First-principles data

formula & space group & case & theory & remark & result \\
\hline
cubic zirconium mononitride & Fm$\bar{3}$m, no. 225 & Si diffusion via vacancies, substitutional on the Zr site, paired with V_Zr & r2SCAN meta-GGA & not checked against measurements; activation energies built on it missed their lab check & migration barrier (in all three dimensions) 3.86 eV; top of the highest hop in which the guest moves (above the lowest guest-vacancy pair) 1.17 eV \\
β-silicon nitride & - & interstitial Ar diffusion, path: the lowest for long-range travel along one line, charge 0 & GGA-PBEsol & not checked against measurements & migration barrier 0.05 eV; migration volume (positive if pressure raises the barrier) -0.1 Å³; slope of the migration barrier with tensile biaxial strain in the (001) plane -6 meV/%; slope of the migration barrier with tensile strain under uniaxial stress along [100] -2 meV/% \\
Ti3SiC2 & P63/mmc & Al migration by the interstitial mechanism & HSE06 on r2SCAN geometries & not checked against measurements; a lower, disordered structure isn't counted; a hybrid on so coarse a k-mesh is unreliable in a metal & migration barrier (within the (001) plane) 0.13 eV \\
hexagonal Ta$_{2}$AlC & P6$_{3}$/mmc, no. 194 & interstitial Co diffusion & PBEsol on r2SCAN geometries & not checked against measurements & migration barrier (within the (001) plane) 0.79 eV; upper bound on the migration barrier (in all three dimensions) 6.34 eV; solution energy at the highest saddle (against bulk Co) 1.37 eV \\